Simulation summary

Crystal	Case	Theory	Remark	Result
low-density amorphous InGaZnO$_4$ (5.53 g/cm³)	O atom (bonded to 1 In, 1 Ga and 1 Zn; 3.14 Å from the defect) at an O vacancy holding one H (charge -1; as H on metal; the missing O was bonded to 2 In, 1 Ga and 1 Zn; nearest metals Zn at 1.9 Å, Ga at 2.0 Å, In at 2.6 Å, In at 2.8 Å and Ga at 3.2 Å)	r2SCAN	such values missed their lab check; a learned potential made the glass; metals trap two of the electrons, and in HSE06 such forms are almost never as stable as charge +1	¹⁷O quadrupole coupling C_Q (eQV_zz/h) 5.67 MHz; asymmetry η$_Q$ of the quadrupole coupling tensor 0.17
Ru (0001), bare	reaction Ru(EtCp)(dmpd) → C14H19Ru* + H* (by C-H scission; Ru(EtCp)(dmpd) = (2,4-dimethylpentadienyl)(ethylcyclopentadienyl)ruthenium) at a full inhibitor layer of acetic acid (bound by AcOH → C2H3O2* + ½ H2; 7.6 per nm²), less one molecule per cell,, 1.57 nm² cell	optB88-vdW//r2SCAN+rVV10	not checked against measurements; a product has no bond to the surface, and might desorb	reaction energy with the products still adsorbed, referenced to the separated reactants 0.46 eV